DFT results

orthorhombic yttrium niobium iron germanide (Y$_{2}$Nb$_{3}$FeGe$_{4}$) (C222, #21); r²SCAN; crystallographic density D$_{x}$: 7.004 g/cm3; average nearest-neighbor distance: 2.665 angstrom; cell length a: 5.688 angstrom; cell parameter along the b axis: 11.77 angstrom; lattice constant c: 5.685 angstrom; mean bond length between the Fe site and its 8 nearest neighbours: 2.713 angstrom
monoclinic intermetallic PtCu$_{5}$ (P2/m, #10); vdW-DF2 (remark: without LO-TO splitting); top zone-centre optical mode: 208 1/cm
tetragonal intermetallic MgHfYAg (P4mm, #99), in the MgHfZrAg lattice; TM; reflectance R at λ = 589 nm: 62.86 %; real part of the complex refractive index at 589 nm: 2.809; optical constant k at λ = 589 nm: 3.968; real part of the complex refractive index at 193 nm: 1.098; optical constant k at λ = 193 nm: 1.819
cubic ordered Zr$_{0.75}$Ti$_{0.25}$O$_{2}$ (P$\bar{4}$3m, #215), at 5 GPa; GW (G₀W₀@PBEsol); calculated min. direct gap: 5.456 eV
monoclinic platinum zinc silicide (Pt$_{2}$ZnSi$_{2}$) (C2/m, #12); r²SCAN; atomic volume: 16.1 Å3/atom
orthorhombic Sb$_{2}$TeO$_{6}$ (Cmce, #64); GGA-PBEsol; crystallographic density D$_{x}$: 6.542 g/cm3; average nearest-neighbor distance: 1.991 angstrom; cell length a: 5.341 angstrom; cell parameter along the b axis: 16.95 angstrom; lattice constant c: 5.238 angstrom; mean bond length between the Sb site and its 5 nearest neighbours: 2.264 angstrom
tetragonal intermetallic IrGa$_{4}$Al (I4/mcm, #140), -3.6% equibiaxial strain in (001), other strain components zero; LDA (remark: doubtful: the result may owe much to the strain of another method's geometry); DOS within ~0.4 eV of E$_{F}$: 0.360 states/eV per atom
trigonal indium gallium aluminum arsenide (InGaAlAs$_{3}$) (P3m1, #156); GFN1-xTB (tight binding); atomic volume: 23.6 Å3/atom
TaRh2Al (P4/mmm); r²SCAN; DOS within ~0.2 eV of E$_{F}$: 0.475 states/eV per atom; average Fermi velocity: 6.243 10⁵ m/s
BaCaNH (P63mc), +2.4% uniaxial strain along [0001], other dimensions held; HSE06; calculated min. direct gap: 2.767 eV; strain energy: 2.394 meV/atom; σ$_{uniaxial}$ (tensile > 0): 1.700 GPa
orthorhombic tungsten manganese boride (WMn$_{2}$B$_{4}$) (Immm, #71), under biaxial strain of +1.5% in the (010) plane; r²SCAN (remark: doubtful); strain energy: 7.257 meV/atom; mean biaxial stress (tension positive): 8.856 GPa
MgMnSe2 (P-4m2), +2% biaxial strain in the (001) plane, other dimensions held; GGA-PBEsol (remark: doubtful); conduction-band effective mass: 2.25 m_e
monoclinic cadmium manganese sulfide (CdMnS$_{2}$) (Cm, #8), under biaxial strain of -1% in the (100) plane; LDA; magnetic moment: 0.00 μB per atom
orthorhombic ScOBr (Pmmn, #59); rVV10; shear modulus (VRH average): 24.63 GPa; modulus of elasticity (Hill average): 61.36 GPa; Hill-averaged Poisson ratio: 0.245
Sb3Ga3N5As (P3m1); GGA-PBEsol; formation energy from the elements: 0.23 eV/atom
stannite-type Cu$_{2}$CdSiTe$_{4}$, +2.4% equibiaxial strain in (110), other strain components zero; HSE06; calculated min. direct gap: 1.095 eV; hole effective mass (harmonic mean over directions): 0.242 m_e; strain energy: 10.98 meV/atom; mean biaxial stress (tension positive): 2.554 GPa
orthorhombic intermetallic Pd$_{2}$Ni$_{12}$CuAg (Cmmm, #65); SevenNet-0 (machine-learned potential) (remark: without LO-TO splitting); top zone-centre optical mode: 266 1/cm
rhombohedral intermetallic PuCo$_{3}$ (R$\bar{3}$m, #166), under biaxial strain of +1.5% in the (0001) plane; r²SCAN; calculated VBM–CBM gap: 0.00 eV
monoclinic tin cadmium selenide (SnCd$_{3}$Se$_{4}$) (P2/c, #13); r²SCAN; crystallographic density D$_{x}$: 6.662 g/cm3; average nearest-neighbor distance: 2.828 angstrom; cell length a: 7.048 angstrom; cell parameter along the b axis: 8.178 angstrom; lattice constant c: 7.063 angstrom; lattice angle β of the conventional cell: 109.1 degrees
orthorhombic palladium selenide (Pd$_{2}$Se$_{3}$) (Cmcm, #63); rev-vdW-DF2; median optical transition energy: 2.128 eV
Cr (Im-3m), +1% biaxial strain in the (001) plane, other dimensions held; GGA-PBEsol; DOS within ~0.2 eV of E$_{F}$: 0.708 states/eV per atom; average Fermi velocity: 5.162 10⁵ m/s; mean biaxial stress (tension positive): 6.488 GPa
orthorhombic intermetallic MnPd$_{6}$In (Cmcm, #63); MACE-MPA-0 (machine-learned potential); formation energy from the elements: -0.34 eV/atom
monoclinic C$_{10}$Br$_{8}$N$_{2}$ (P2$_{1}$/c, #14), at 2 GPa; r²SCAN+D3(BJ) (remark: doubtful); hole effective mass (harmonic mean over directions): 2.580 m_e
monoclinic CH$_{5}$NSe$_{2}$ (Pc, #7), at 4 GPa; HSE06+D3; calculated VBM–CBM gap: 1.48 eV